- HoP5 (P2_1/m): r²SCAN (remark: 4f levels left out) calculated E_g 0.32 eV
- Ga2SnO4 (Ama2): HSE06 calculated E_g^dir 4.22 eV